## Sr₂ZnZrS₅ [Cmc2₁], hole transport
HSE06 + SOC results
thermoelectric power at 600 K and a carrier density of 1e+18 cm⁻³: 610 μV K⁻¹
thermoelectric power at 600 K and a carrier density of 1e+19 cm⁻³: 413 μV K⁻¹
thermoelectric power at 600 K and a carrier density of 1e+20 cm⁻³: 229 μV K⁻¹
thermoelectric power at 600 K and a carrier density of 1e+21 cm⁻³: 87 μV K⁻¹

## CsClO₄ [Pnma], free carriers (electrons)
HSE06 + SOC results
thermoelectric power at 600 K and a carrier density of 1e+18 cm⁻³: -500 μV K⁻¹
thermoelectric power at 600 K and a carrier density of 1e+19 cm⁻³: -304 μV K⁻¹
thermoelectric power at 600 K and a carrier density of 1e+20 cm⁻³: -129 μV K⁻¹